First-principles data

Compound & Space group & Case & Method & Mean electron effective mass [electron masses] \\
\hline
rhombohedral Sr3Te2O9 & R-3c, #167 & - & LDA & 0.38 \\
trigonal WMo3Se3Te5 & P3m1, #156 & strained +2.25% in shear between [1-100] and [0001] & rev-vdW-DF2 & 0.46 \\